Simulation summary

compound  space group  theory  shear modulus G [GPa]  E-modulus [GPa]
hexagonal WCl3 (tungsten trichloride)  P6_3/mcm  r2SCAN+U+rVV10  6  15
ZrNb2Ge6  C222  DFT (r2SCAN)  111  265
monoclinic IrLaB  P2_1/c  DFT (r2SCAN)  34  92
monoclinic AlSr2  C2/m  DFT (r2SCAN)  12  29
orthorhombic Ga2ZnGeN4  Pmn2_1  DFT (r2SCAN)  109  275
Zr3Nb3O  Fd-3m  DFT (r2SCAN)  54  145
monoclinic MgCa4Sr5Te10  P2/m  DFT (r2SCAN)  21  52
Ca5SnSi2O8I4  P1  DFT (r2SCAN)  17  44